Simulation summary

Calculations on gaseous MoO2Br (name: bromodioxomolybdenum) with ωB97M-V without VV10//ωB97X-D3(BJ) yield a molecular dipole moment of 1.99 D. Calculations on heavily tellurium-doped 3C-SiC (F-43m, doping concentration 1.5×10²¹ cm⁻³, 3.12% Si-site substitution) (periodic array of neutral dopants, at the undoped r2SCAN lattice, a competing form, site symmetry 3m) with DFT (r2SCAN) (remark: not checked against measurements) yield an energy relative to the preferred configuration with -43m site symmetry of -0.010 eV, a mean radius R1 of the first coordination shell of Te of 2.083 angstrom, a d_min(Te–NN) of 2.066 angstrom, a longest first-neighbour distance around the tellurium atom of 2.136 angstrom, a displacement Δr of Te relative to the host lattice site of 0.19 angstrom and a magnetic moment per impurity atom of 0.67 Bohr magnetons. Calculations on bis(ethylcyclopentadienyl)ruthenium adsorbed on a full inhibitor layer of acetic acid (bound by AcOH + OH* → C2H3O2* + H2O; 5.4 per nm²), less one molecule per cell, on amorphous Al2O3 with 7.2 OH per nm² (1.11 nm² cell) with transition-state theory on r²SCAN+rVV10 (remark: not checked against measurements; one patch of a glass that a learned potential made; the reference layer relaxed to a lower form; the slab has a lower form; with estimated vibrations) yield an Arrhenius activation energy of molecular desorption at 250 °C of 0.74 eV, a log10 of the frequency factor for molecular desorption in s⁻¹ at 250 °C of 18.2, a log10 of the molecular desorption rate constant in s⁻¹ at 150 °C of 9.4, a log10 of the molecular desorption rate constant in s⁻¹ at 250 °C of 11.1 and a log10 of the molecular desorption rate constant in s⁻¹ at 350 °C of 12.2. Calculations on the gas-phase dissociation CNMe → CH2NC + H (parent molecule: methyl isocyanide) with r²SCAN-D4//ωB97X-D3(BJ) (remark: not checked against measurements) yield a ΔE_diss(0 K) of 3.75 eV. With r²SCAN+rVV10, we obtain for a vacuum-separated HfO2 (010) slab containing 6 cation layers and constructed from the monoclinic structure (space group P21/c) (with 2 H2O taken up on each face per 26 Å² cell) (remark: not checked against measurements) a surface stress σs parallel to the 5.09 Å side of the cell (+ tensile, − compressive) of 0.21 N/m, an in-plane surface stress normal to the 5.09 Å lattice vector (positive = tensile) of -1.85 N/m and an absolute in-plane shear surface stress parallel to the 5.09 Å cell edge of 0.77 N/m. Calculations on an I atom (in HHfI2S; bonded to Hf; one of 2 alike) of the adsorbed product of the step O-HfI3* + H2S → O-HfI2(SH)* + HI (earlier: HfI4 binds at O-H and loses I as HI) on hydroxylated α-cristobalite SiO2(101) (single silanols, 4.9 OH/nm²) (coverage 0.61 per nm²) with r²SCAN ΔSCF on r²SCAN+rVV10 geometries (remark: not checked against measurements; the product may have lower forms) yield a chemical shift ΔEb of the iodine 3d5/2 binding energy relative to iodine bonded to hafnium in HfI4 vapour of -1.11 eV, an initial-state contribution to the I 3d5/2 core-level shift relative to I bonded to Hf in gas-phase HfI4 of -0.66 eV and an I 3d5/2 core-level shift minus its initial-state part, relative to I bonded to Hf in gas-phase HfI4 of -0.45 eV. Calculations on an isolated system of one neutral beryllium atom and one neutral tin atom (lowest electronic state found, classical scattering by the repulsive part of the potential, by centre-of-mass energy) with scalar-relativistic LDA (remark: not checked against measurements) yield a transport cross-section σtr at E = 100 eV of 2.45 Å², a transport cross-section σtr at E = 300 eV of 1.34 Å², a transport cross-section σtr at E = 1000 eV of 0.588 Å² and a transport cross-section σtr at E = 3000 eV of 0.244 Å². With DFT (r2SCAN), we obtain for an O atom (bonded to 1 In, 1 Ga and 1 Zn; 3.46 Å from the defect) at interstitial H (charge +1; as a hydroxyl; nearest metals Ga at 2.4 Å, Ga at 2.5 Å, In at 2.5 Å, In at 2.6 Å and Zn at 3.3 Å) in amorphous InGaZnO4 (remark: such values missed their lab check; a learned potential made the glass) a ¹⁷O quadrupolar coupling constant C_Q of 5.96 MHz and a quadrupolar asymmetry of 0.41. Calculations on an O atom (in C2H4O; bonded to C, and to Si of the surface) of reacted MeCHO (inserted into a surface Si-Si bond) on Si(100)-(2×1) with every dimer capped by one OH and one H, the OH groups aligned on one side of the row (coverage 0.85 per nm²) with r²SCAN on r²SCAN+rVV10 geometries (remark: other products may be lower) yield a ground-state partial charge on O from Bader analysis of -1.40 e, a Bader charge on O in the core-hole state, including the charge of the hole of -0.82 e and an extra electrons in the adsorbate's Bader volumes with the core hole relative to the ground state (overestimate of charge transfer) of 0.32. Calculations on the product complex of the gas-phase ligand exchange In(CH3)3 + BCl3 → In(CH3)2Cl + BCl2CH3 (singlet) with PW6B95-D3(BJ)//ωB97X-D3(BJ) (remark: not checked against measurements) yield an enthalpy minus the summed enthalpies of the isolated reactants, all at 298 K of -149.0 kJ/mol. With r²SCAN+rVV10, we obtain for pseudomorphic osmium on silver (111) (1 monolayer) an electronic work function (EWF) of 5.82 eV, a closest film–substrate contact to Ag, first film layer of 2.82 angstrom, a net atomic charge from Bader analysis, per first-layer atom of -0.07 e, a surface-layer spin moment per atom, magnitude, from Hirshfeld analysis of 1.12 Bohr magnetons and a d-band center of the top layer relative to the Fermi level of -0.96 eV. Calculations on wurtzite AlN with 16.7% B and 16.7% Lu on the cation sublattice (stress-free, one quasi-random Al32B8Lu8N48 cell) with hybrid DFT (HSE06) (remark: not checked against measurements) yield a unit-cell dimension a of 3.163 angstrom and a c of 4.918 angstrom. Calculations on interstitial P in Cu in Fm-3m (another low site, P next to 7 Cu, 1.56 Å from the nearest ideal Cu site) with DFT (r2SCAN) yield a net Bader charge of phosphorus of -0.36 e and a QTAIM atomic basin volume of P of 12.7 Å3. With r²SCAN+rVV10, we obtain for a Cl interstitial in wurtzite cadmium sulphide a d_min(Cl–Cd), q = -1 of 2.64 angstrom. Calculations on polar orthorhombic (Pca21) HfO2 with uncompensated vacancies on 1.56% of the O sites ((111) film at 0% biaxial strain, Hf32O63 cell, uniform polarization reversal with oxygen crossing the cation planes, through Pbcm) with DFT (r2SCAN) (remark: not checked against measurements) yield a polarization switching barrier of 177.6 meV per formula unit, an energy difference between the reversed and initial states at fixed dopant positions of 0.0 meV per formula unit and a half of the polarisation reversal 2P_s along the c-axis of 68.8 μC cm⁻². With DFT (r2SCAN), we obtain for Ru-site Mg in ruthenium aluminide (RuAl) in No. 221 (remark: not checked against measurements) a solution energy of Mg relative to bulk Mg and bulk Ru of 0.73 eV.